According to RPBE//rev-vdW-DF2, C₆H₆* on Rh(100) (remark: the same calculation in rev-vdW-DF2 missed its lab check on binding energies) has a harmonic free energy of adsorption at 10 Pa (200 °C) of 0.03 eV, a harmonic free energy of adsorption at 10 Pa (300 °C) of 0.28 eV and a harmonic free energy of adsorption at 10 Pa (400 °C) of 0.54 eV. At the r²SCAN on HSE06 geometries level, a H interstitial defect paired with W incorporated on the Hf sublattice in ZrHfO₄ in Pc (polar orthorhombic phase, Hf and Zr in alternate (001) planes, charge +1, spin 1, about C1 symmetry, nucleus: Zr with 7 O at 2.03 to 2.27 Å, 3.37 Å from the atom with the most spin) (remark: not checked against measurements) shows a quadrupole coupling eQVzz/h of ⁹¹Zr of 21.7 MHz. At the r²SCAN on r²SCAN+rVV10 geometries level, a C atom (bonded to N and 3 C) of intact adsorbed tBuNH2 on clean Ir(111) (areal coverage of 0.98 per square nanometer) shows a Bader charge of C (ground state) of 0.34 e, a Bader charge of C (with the core hole, counting its charge) of -0.73 e and an adsorbate's gain of Bader electrons with the core hole (which overstates the charge transfer) of 0.39. According to HSE06, W incorporated on the Hf sublattice paired with Al incorporated on the Hf sublattice in monoclinic HfO₂ in P2₁/c (charge 0, spin 1/2, about C1 symmetry, nucleus: Hf with 7 O at 2.03 to 2.31 Å, 3.49 Å from the atom with the most spin) has a net spin on the atom (in its Voronoi cell) of 0.003 electrons and a net d spin on the atom (in its PAW sphere) of 0.002 electrons. At the RPBE on rescaled PBEsol geometries level, a free-standing 0.83 nm diameter [111] nanowire of Co in Fm3̄m (31-atom repeat unit) (remark: a lower magnetic state may have been missed) shows a density of states at the Fermi level of 0.908 states/(eV atom). At the r²SCAN+rVV10 level, a free-standing (101) film of 8 cation layers cut from polar orthorhombic (Pca21) ZrO2 (polar axis c, in-plane lattice relaxed, with areas as cut, bare, faces named by its polarization as cut) (remark: not checked against measurements; the film left that phase as it relaxed, and what it became depends on the search) shows a vacuum level at the polarization's positive face minus that at its negative face of 0.00 eV. At the r²SCAN level, the oxygen interstitial (O_i) in the vicinity of the SiO₂–4H-SiC(112̄0) interface (1.1 Å into the 4H-SiC from interface 2, bonded to 2 Si at charge 0, bonded to 2 Si at charge -2, Fermi level at the VBM of 4H-SiC, against O2 molecules) (remark: one site in one model; its rebonding leaves an atom further out short of a bond; not converged with the cell's size; its depth differs with its charge; not checked against measurements) shows a formation energy (charge -2) of 3.42 eV. According to HISS, Ti incorporated on the Hf sublattice in hafnon (HfSiO₄) (overall spin moment 0 μB when the defect charge is 0, 1 μB when it is -1) has a mass-weighted displacement ΔQ between the charge states (0/-1) of 1.58 amu^½ Å and a largest displacement of an atom between the charge states (0/-1) of 0.10 Å. According to HSE06, a regular Ge-Ge bond near the interface of nitrided GeO2 on Ge(001) (0.1 Å into the amorphous GeO2 from interface 2, at a site bonded to 3 Ge + 1 O) (remark: one site in one model; this method missed its lab check) has an isotropic Ge-73 hyperfine coupling of the atom with the most spin (charge state -1) of -161.1 MHz. According to HSE06, Cu on La's site in hexagonal La2O3 in P-3m1 (charge +1, spin 1/2, about C1 symmetry, nucleus: O with 5 La at 2.68 to 2.81 Å and 2 O at 2.92 to 2.98 Å, with the most spin) (remark: a lower, rearranged state exists) has a net p spin on the atom (in its PAW sphere) of 0.694 electrons. According to PBE0-D3(BJ)/SMD//B3LYP-D4, hydrolytic Si–H bond scission in Si(SiH₃)₂F–H promoted by the acid H₃O⁺ in aqueous solution (silicon cluster model) (associative pathway, 3 additional explicit waters, etchant concentration 1 mol/L) (remark: this method missed its lab check; the change with temperature is unreliable; probably too high, as the hydronium must stay beside the bond) has a log10 of the Eyring rate per bond in s⁻¹ (80 °C, 1 mol/L of etchant) of -3.3 and a log10 of the Eyring rate per bond in s⁻¹ (160 °C, 1 mol/L of etchant) of -2.0. According to r²SCAN+rVV10, (Sr, Ge) co-doped layered hexagonal GaN with 8.33% Sr and 8.33% Ge on the cation sites, layers held flat (stress-free, Ga₄₀Sr₄Ge₄N₄₈ SQS supercell, one configuration) has a volume per cation site of 23.30 Å³ and a c/a ratio of 1.376. According to r²SCAN molecular dynamics, a recoiling S atom in WS2 (2H polytype, bonded to 3 W, 150-atom cell at 0 K, at r2SCAN+rVV10's lattice, kicked along [-1 0.04 0.96 0.42], 4° from pointing at a bonded neighbour, on a line that passes 0.2 Å from the W atom 2.4 Å ahead, one trajectory after a recoil of 17.2 eV) has a distance of the struck atom from its site (at 4.48 fs) of 0.45 Å, a distance of the struck atom from its site (at 5.68 fs) of 0.56 Å, a distance of the struck atom from its site (at 8.42 fs) of 0.77 Å, a distance of the struck atom from its site (at 11.9 fs) of 0.88 Å, a distance of the struck atom from its site (at 17.39 fs) of 0.68 Å and a distance of the struck atom from its site (at 26.66 fs) of 0.14 Å. According to ωB97M-V/C-PCM//B3LYP-D4, acidic Si–O hydrolysis (cluster: Si(OH)₂F-OSi(OH)₃, model for: SiO₂, etchant: aq. H₃O⁺) (2 additional explicit H₂O, etchant at 1 mol L⁻¹, alternative pathway (associative) rather than the lowest found) (remark: this method missed its lab check; probably too high, as the hydronium must stay beside the bond) has a Gibbs energy barrier at 25 °C (largest rise from the reactants or any minimum reached first) of 84.0 kJ/mol. At the r²SCAN ΔSCF on r²SCAN+rVV10 geometries level, an F atom (bonded to W; F-W 1.84 Å; one of 2 alike) of intact adsorbed WF6 on bare W(110) (coverage 0.88 per nm²) (remark: not checked against measurements; at best metastable, as a reacted form is lower) shows a core-level F 1s binding-energy shift (relative to F bonded to W in gaseous WF6, after adding the adsorbate-free surface's work function) of -3.77 eV, an initial-state part of the F 1s shift (relative to F bonded to W in gaseous WF6, after adding the adsorbate-free surface's work function) of -0.91 eV and a final-state (screening) part of the F 1s shift (relative to F bonded to W in gaseous WF6, after adding the adsorbate-free surface's work function) of -2.86 eV. At the HSE06 ΔSCF on r²SCAN geometries level, a missing As atom paired with a Ga-on-As antisite defect in cubic GaAs (charge -1, atom: As with 4 Ga at 2.43 to 2.47 Å, 4.0 Å from the defect) (remark: such values missed their lab check; one k-point can split like atoms by about 0.3 eV) shows a core-level As 3d binding-energy shift (relative to the perfect crystal) of -0.38 eV. According to binary-encounter-Bethe (BEB) theory on G0W0 levels//ωB97X-D3(BJ), gaseous In(Me-amd) (name: (N,N'-dimethylacetamidinato)indium) (remark: this method missed its lab check) has a peak total electron-impact ionization cross section of 21.0 Å². At the r²SCAN level, a Ga atom (bonded to 4 O; 3.11 Å from the defect) at interstitial H (charge +1; as a hydroxyl; nearest metals Ga at 2.4 Å, Zn at 2.6 Å, Ga at 2.7 Å, Zn at 2.9 Å and Ga at 3.1 Å) in a-GaZnO (Ga:Zn = 1:1) (remark: such values missed their lab check; a learned potential made the glass) shows a quadrupole coupling C_Q of ⁷¹Ga of 8.8 MHz and a field-gradient asymmetry η of 0.25. According to DD-PBE0 on HSE06 geometries, C on Al's site next to Ga on Al's site in α-Al2O3 in R-3c (charge 0, spin 1/2, about C1 symmetry, nucleus: Ga with 6 O at 1.79 to 2.23 Å, part of the defect, 3.18 Å from the atom with the most spin) (remark: this charge is never the stable one) has a net spin on the atom (in its Voronoi cell) of 0.008 electrons. According to harmonic transition-state theory on optB88-vdW//rev-vdW-DF2, the elementary step TiCl* + H* ⟶ Ti* + HCl* on Si/Ti-terminated Ti₅Si₃(0001) (remark: the same calculation in rev-vdW-DF2 missed its lab check on barriers; the program warned about an electronic state; the path's real top is probably higher; probably too high; only an estimate, as no saddle converged) has a log10 of the forward rate constant in s⁻¹ (200 °C, per site at unit coverages) of -21.8, a log10 of the forward rate constant in s⁻¹ (300 °C, per site at unit coverages) of -15.3, a log10 of the forward rate constant in s⁻¹ (400 °C, per site at unit coverages) of -10.8 and a log10 of the backward rate constant in s⁻¹ (300 °C, per site at unit coverages) of 12.7. At the LAK on r²SCAN geometries level, an O atom (bonded to 1 Ga and 2 Zn; 2.64 Å from the defect) at an O vacancy holding one H (charge +1; as H on metal; the missing O was bonded to 2 Ga and 1 Zn; nearest metals Ga at 1.9 Å, Ga at 2.0 Å, Zn at 2.6 Å, Zn at 3.0 Å and Zn at 3.4 Å) in a-GaZnO (Ga:Zn = 1:5) (remark: such values missed their lab check; a learned potential made the glass) shows a quadrupole coupling C_Q of ¹⁷O of 4.92 MHz. At the rev-vdW-DF2 level, H loss from adsorbed Ni(CH₂CHCH₂)₂ to give Ni(CH₂CHCH₂)(CH₂CHCH)* and H* on the Ni/Si termination of NiSi(111) after preadsorption of 1.7 CH₂CHCH₂/nm² (1.16 nm² of surface per periodic cell) (remark: this method missed its lab check on clean surfaces' barriers; the layer rearranges into a higher form than its reference, and a lower one may exist; it binds differently on the clean surface) shows an energy of the transition state less that on the clean surface, both relative to the gas of 0.62 eV. According to PBE0-D3(BJ)//ωB97X-D3(BJ), the product complex of the gas-phase ligand exchange Rh(CH2CHCH2)3 + Al(N(CH3)2)3 → Rh(CH2CHCH2)2(N(CH3)2) + Al(CH2CHCH2)(N(CH3)2)2 (S = 0) (remark: not checked against measurements) has an enthalpy at 298 K relative to the separated reactants of -73.5 kJ/mol. At the r²SCAN level, an O interstitial defect paired with substitutional S in diamond-cubic Ge (at the measured lattice, charge +1, Cs symmetry, local vibrational mode: the highest of 3, an asymmetric Ge-O-Ge stretch) (remark: the cell may be too small) shows an isotope shift of the harmonic wavenumber (¹⁸O in place of ¹⁶O at the defect's O) of -43.4 cm-1.